DFT (r2SCAN) gives a neutral Pt monovacancy in a sheet of MnPt3O8 (calculated in a cell of 36 atoms) (remark: not the ground state) an electron affinity of 7.5 eV.
HSEsol+SOC predicts that an atomically thin sheet of Y2CBr2 [R-3m] (number of layers: 3) has an electron affinity of 4.7 eV.
DFT (r2SCAN) gives the (010) surface plane of Sn3GeSi2 [Cm] (hydrogen-terminated film, 8.5 Å thick) an electron affinity of 3.4 eV.
DFT (r2SCAN) predicts that the (11-20) surface of CsCoF3 [P63/mmc] (12.5 Å film) (remark: doubtful: the cell isn't fully relaxed) has an electron affinity of 3.3 eV.